Computed values

Within harmonic transition-state theory on rev-vdW-DF2, HCO* → CO* + H* on Rh(100) (remark: this method missed its lab check on barriers) is found to have a log10 of the forward rate constant in s⁻¹ at 200 °C of 9.2, a log10 of the forward rate constant in s⁻¹ at 300 °C of 10.0, a log10 of the forward rate constant in s⁻¹ at 400 °C of 10.6 and a log10 of the reverse rate constant in s⁻¹ at 300 °C, per site at unit coverages of 2.1. the reaction Hf(NH3)Cp2Cl* → Hf(HCl)(NH2)Cp2* on Hf/N-terminated HfN(100) was studied in harmonic transition-state theory on RPBE//rev-vdW-DF2 (remark: only an estimate, as no saddle converged; a reactant or product has no intact minimum), where its log10 of the forward rate constant in s⁻¹ at 200 °C equals -8.1, its log10 of the forward rate constant in s⁻¹ at 300 °C equals -4.2 and its log10 of the forward rate constant in s⁻¹ at 400 °C equals -1.5. the reaction Ru(CH2CHCH2)2(cod)* → Ru(CH2CHCH2)(CH2CCH2)(cod)* + H* on Ru(0001) precovered with 7.5 NH per nm² (1.59 nm² cell, cod: 1,5-cyclooctadiene) was studied in harmonic transition-state theory on optB88-vdW//rev-vdW-DF2 (remark: the same calculation in rev-vdW-DF2 missed its lab check on clean surfaces' barriers; the layer has a lower arrangement that the search missed; may be too fast, as any rise to the separated fragments isn't counted), where its log10 of the forward rate constant in s⁻¹ at 200 °C equals 4.9, its log10 of the forward rate constant in s⁻¹ at 300 °C equals 6.3 and its log10 of the forward rate constant in s⁻¹ at 400 °C equals 7.3. the N(CH₃)₂ ligand dissociation Al(N(CH₃)₂)3* → Al(N(CH₃)₂)2* + N(CH₃)₂* on the Al/Ni-terminated (110) surface of NiAl at a PF₃ precoverage of 3.7 nm⁻² (slab area 1.64 × 10⁻¹⁴ cm² per cell) was studied in harmonic transition-state theory on optB88-vdW//rev-vdW-DF2 (remark: the same calculation in rev-vdW-DF2 missed its lab check on clean surfaces' barriers; the layer rearranges into a higher form than its reference, and a lower one may exist; may be too fast, as any rise to the separated fragments isn't counted), where its log10 of the forward rate constant in s⁻¹ at 200 °C equals 3.5, its log10 of the forward rate constant in s⁻¹ at 300 °C equals 5.2 and its log10 of the forward rate constant in s⁻¹ at 400 °C equals 6.4. Within harmonic transition-state theory on rev-vdW-DF2, the reaction (CH3)3CNH2* → (CH3)3CNH* + H* on Mo(110) precovered with 1.1 PhMe per nm² (1.75 nm² cell) (remark: this method missed its lab check on clean surfaces' barriers; may be too fast, as any rise to the separated fragments isn't counted) is found to have a log10 of the forward rate constant in s⁻¹ at 200 °C of 7.8, a log10 of the forward rate constant in s⁻¹ at 300 °C of 8.6 and a log10 of the forward rate constant in s⁻¹ at 400 °C of 9.3. the Ir(111) surface step (CH₃)₂NNH₂(a) → CH₃N(CH₂)NH₂(a) + H(a) (1.9 MeCp/nm² preadsorbed) (slab area 1.61 × 10⁻¹⁴ cm² per cell) was studied in harmonic transition-state theory on RPBE//rev-vdW-DF2 (remark: may be too fast, as any rise to the separated fragments isn't counted), where its log10 of the forward rate constant in s⁻¹ at 200 °C equals 1.7, its log10 of the forward rate constant in s⁻¹ at 300 °C equals 3.6 and its log10 of the forward rate constant in s⁻¹ at 400 °C equals 4.9. Within harmonic transition-state theory on r2SCAN+rVV10//rev-vdW-DF2, CH₂C* -> CH₂* + C* at the Si-terminated tetragonal MoSi₂ (112) surface (remark: the same calculation in rev-vdW-DF2 missed its lab check on barriers; the surface itself rearranges; the saddle has no imaginary mode on a rigid slab) is found to have a log10 of the forward rate constant in s⁻¹ at 200 °C of -0.9, a log10 of the forward rate constant in s⁻¹ at 300 °C of 1.6, a log10 of the forward rate constant in s⁻¹ at 400 °C of 3.3 and a log10 of the reverse rate constant in s⁻¹ at 300 °C, per site at unit coverages of 8.5. the surface step Si₂H₆* + Cl* → SiH₃SiH₂* + HCl* on the Ni/Si-terminated NiSi(111) surface at a preadsorbed Cl coverage of 6.9 nm⁻² (slab area 1.16 × 10⁻¹⁴ cm² per cell) was studied in harmonic transition-state theory on rev-vdW-DF2 (remark: this method missed its lab check on clean surfaces' barriers; the layer rearranges into a higher form than its reference, and a lower one may exist; the surface itself rearranges), where its log10(kf/s⁻¹) at 200 °C, per site at unit coverages equals 0.8, its log10(kf/s⁻¹) at 300 °C, per site at unit coverages equals 2.8 and its log10(kf/s⁻¹) at 400 °C, per site at unit coverages equals 4.2. the reaction Ni(CH2CHCH)(Cp)* → Ni(Cp)* + CH2CHCH* on Al-terminated Ni2Al3(10-11) was studied in harmonic transition-state theory on r2SCAN+rVV10//rev-vdW-DF2 (remark: the same calculation in rev-vdW-DF2 missed its lab check on barriers), where its log10 of the forward rate constant in s⁻¹ at 200 °C equals 11.4, its log10 of the forward rate constant in s⁻¹ at 300 °C equals 11.7, its log10 of the forward rate constant in s⁻¹ at 400 °C equals 11.8 and its log10 of the reverse rate constant in s⁻¹ at 300 °C, per site at unit coverages equals 1.6. the decomposition of adsorbed CCC into adsorbed C2 and adsorbed C on Al/Cu-terminated θ-CuAl₂(101) was studied in harmonic transition-state theory on rev-vdW-DF2 (remark: this method missed its lab check on barriers; the surface itself rearranges), where its log10 of the forward rate constant in s⁻¹ at 200 °C equals -2.5, its log10 of the forward rate constant in s⁻¹ at 300 °C equals 0.2, its log10 of the forward rate constant in s⁻¹ at 400 °C equals 2.2 and its log10 of the reverse rate constant in s⁻¹ at 300 °C, per site at unit coverages equals 4.5. Within harmonic transition-state theory on r2SCAN+rVV10//rev-vdW-DF2, CHNH₂* dissociation into NH₂* and CH* on the Al/Ru-terminated RuAl(110) surface (remark: the same calculation in rev-vdW-DF2 missed its lab check on barriers; the slab's lower magnetic state isn't used) is found to have a log10 of the forward rate constant in s⁻¹ at 200 °C of 9.6, a log10 of the forward rate constant in s⁻¹ at 300 °C of 10.3, a log10 of the forward rate constant in s⁻¹ at 400 °C of 10.8 and a log10 of the reverse rate constant in s⁻¹ at 300 °C, per site at unit coverages of 2.2. the reaction Ti(cyclo[CCHCHCHCHCH])(C6H6)* → Ti(C6H6)* + cyclo[CCHCHCHCHCH]* on Si/Ti-terminated C54-TiSi2(131) (axes a < b < c) was studied in harmonic transition-state theory on rev-vdW-DF2 (remark: this method missed its lab check on barriers), where its log10 of the forward rate constant in s⁻¹ at 200 °C equals 4.7, its log10 of the forward rate constant in s⁻¹ at 300 °C equals 6.1, its log10 of the forward rate constant in s⁻¹ at 400 °C equals 7.1 and its log10 of the reverse rate constant in s⁻¹ at 300 °C, per site at unit coverages equals 4.1. the decomposition of adsorbed SiCl₃ to adsorbed SiCl₂ and adsorbed Cl on silicon-terminated HfSi(210) (indexed with b < c < a) was studied in harmonic transition-state theory on r2SCAN+rVV10//rev-vdW-DF2 (remark: the same calculation in rev-vdW-DF2 missed its lab check on barriers), where its log10 of the forward rate constant in s⁻¹ at 200 °C equals 11.6, its log10 of the forward rate constant in s⁻¹ at 300 °C equals 11.8, its log10 of the forward rate constant in s⁻¹ at 400 °C equals 12.0 and its log10 of the reverse rate constant in s⁻¹ at 300 °C, per site at unit coverages equals 8.7. Within harmonic transition-state theory on optB88-vdW//rev-vdW-DF2, the reaction Ta(NH)I3* → Ta(HI)NI2* on N-terminated ε-TaN(10-11) (remark: the same calculation in rev-vdW-DF2 missed its lab check on barriers; a pose with a barely broken bond is lower; the path's real top is probably higher; only an estimate, as no saddle converged) is found to have a log10 of the forward rate constant in s⁻¹ at 200 °C of 6.4, a log10 of the forward rate constant in s⁻¹ at 300 °C of 7.7 and a log10 of the forward rate constant in s⁻¹ at 400 °C of 8.6. the reaction Cu(Me-amd)* + H* → Cu* + HMe-amd* on Al/Cu-terminated η2-CuAl(001) (axes b < c < a) (HMe-amd: N,N'-dimethylacetamidine, Me-amd: N,N'-dimethylacetamidinate) was studied in harmonic transition-state theory on RPBE//rev-vdW-DF2 (remark: the saddle is only one stage's, and another may be higher; DFT didn't follow the whole path), where its log10(kf/s⁻¹) at 200 °C, per site at unit coverages equals -3.6, its log10(kf/s⁻¹) at 300 °C, per site at unit coverages equals -0.8, its log10(kf/s⁻¹) at 400 °C, per site at unit coverages equals 1.1 and its log10 of the reverse rate constant in s⁻¹ at 300 °C, per site at unit coverages equals 2.4.